Computed values

HSE06 at r2SCAN's lattice run on β-Si3N4 (P63/m), Mg_Si-C_Si pair, defect charge 0, C1 point symmetry (remark: further local modes may be missing) finished: shortest C–N bond length at the defect = 1.313 Å